Computed values

r2SCAN+U+V (U and V by linear response) gives Mn$_{2}$FeCl$_{6}$ (Pnnm) (element: Mn) a maximum local magnetic moment (r2SCAN+U+V) of 4.55 μB. r2SCAN+U+V (U and V by linear response) predicts that CuCl$_{2}$ (I$\bar{4}$2d) (element: Cu) has a maximum local magnetic moment (r2SCAN+U+V) of 0.69 μB.